Formula; Space group; Method; Remark; ΔH_f [eV atom⁻¹]
La3HfN2; I4/mmm; PET-OMat-S (machine-learned potential); -; -0.94
Pt5Ag; P4/mmm; r2SCAN+rVV10; doubtful: it includes the strain energy of another functional's geometry; 0.00
BeCu2GeSe4; Ama2; r2SCAN-L; doubtful: it includes the strain energy of another functional's geometry; -0.33
FeRh5Ni2; I4/mmm; PET-OMat-S (machine-learned potential); -; 0.00